{"formula": "Tl2CdAs2Te5", "sg": "R3m", "xc": "HSE06 with spin-orbit coupling", "band gap with spin-orbit coupling in HSE06 [eV]": 0.37, "spin splitting at the valence edge in HSE06 [meV]": 99, "spin splitting at the conduction edge in HSE06 [meV]": 16, "Rashba coefficient of the conduction edge in HSE06 [eV Å]": 0.89, "share of the conduction edge's spins on one axis in HSE06 [%]": 50, "overall share of the conduction edge's spins on one axis in HSE06 [%]": 50}
{"formula": "Pt7Sn3Se12", "sg": "P3m1", "xc": "HSE06 with spin-orbit coupling", "band gap with spin-orbit coupling in HSE06 [eV]": 1.10, "spin splitting at the valence edge in HSE06 [meV]": 79, "spin splitting at the conduction edge in HSE06 [meV]": 32, "valley splitting of the valence edge in HSE06 [meV]": 79, "excess of the least direct gap over the band gap with spin-orbit coupling in HSE06 [eV]": 0.16}
{"formula": "KBiO2", "sg": "C2/c", "xc": "HSE06 with spin-orbit coupling", "band gap with spin-orbit coupling in HSE06 [eV]": 2.54, "spin splitting at the valence edge in HSE06 [meV]": 0.000, "Rashba coefficient of the valence edge in HSE06 [eV Å]": 0.00, "spin splitting at the conduction edge in HSE06 [meV]": 0.000, "Rashba coefficient of the conduction edge in HSE06 [eV Å]": 0.00, "valley splitting of the valence edge in HSE06 [meV]": 0.000}
{"formula": "Cs4HgTeF4", "sg": "P3m1", "xc": "HSE06 with spin-orbit coupling", "band gap with spin-orbit coupling in HSE06 [eV]": 0.90, "spin splitting at the valence edge in HSE06 [meV]": 0.000, "Rashba coefficient of the valence edge in HSE06 [eV Å]": 0.00, "spin splitting at the conduction edge in HSE06 [meV]": 32, "Rashba coefficient of the conduction edge in HSE06 [eV Å]": 1.09, "share of the conduction edge's spins on one axis in HSE06 [%]": 50}